DFT results

Crystal  Case  Functional  Remark  Segregation energy from its most stable site in bulk Mo (negative if bound) (most stable site) [eV]
Sn at the Σ3 symmetric tilt GB (coherent twin, plane (112), axis [1-10]) in bcc Mo  solute coverage 1.37 atoms/nm²  GGA-PBEsol  the same calculation in r2SCAN missed its lab check  -0.24